We ran r2SCAN on monoclinic Ca2NiN2 (C2/m) (+0.5% strain applied along the [010] axis) and found that its longest Ni bond length in the first coordination shell is 1.898 angstrom.
We ran r2SCAN on orthorhombic Ni3Sb2 (Ibam) ((001) plane strained biaxially by -1%) and found that its longest Ni bond length in the first coordination shell is 3.194 angstrom and its out-of-plane strain ε_⊥ for the (001) orientation is 0.831 %.
We ran r2SCAN on Lu2NiIrAl4 (Amm2) (-1.5% biaxial strain in the (010) plane) and found that its longest Ni bond length in the first coordination shell is 3.000 angstrom and its out-of-plane strain ε_⊥ for the (010) orientation is 1.330 %.
We ran r2SCAN on orthorhombic Sc2Ni2Ge3 (Cmcm) ((001) plane strained biaxially by -1%) and found that its longest Ni bond length in the first coordination shell is 2.876 angstrom and its out-of-plane strain ε_⊥ for the (001) orientation is 0.676 %.